DFT results

DFT (r2SCAN) predicts that europium orthovanadate (EuVO4) [I41/amd] has an elastic tensor component C11 of 225 GPa, an elastic tensor component C12 of 37.7 GPa, an elastic tensor component C13 of 78.3 GPa, an elastic tensor component C33 of 305 GPa, an elastic tensor component C44 of 43.1 GPa and an elastic tensor component C66 of 13.1 GPa.